Computed values

Calculations on randomly placed F atoms on Rh sites in RhAl (Pm-3m) (2.8 per 100 lattice sites, or 6% of the Rh sites) with GGA-PBEsol (remark: many defects may have changed form on relaxing) yield a minimum interatomic distance r_min for F-F pairs of 2.18 angstrom, a d_min(F–Rh) of 2.46 angstrom, a d_min(F–Al) of 1.89 angstrom, a minimum interatomic distance r_min for Rh-Rh pairs of 2.83 angstrom, a d_min(Rh–Al) of 2.45 angstrom and a minimum interatomic distance r_min for Al-Al pairs of 2.72 angstrom.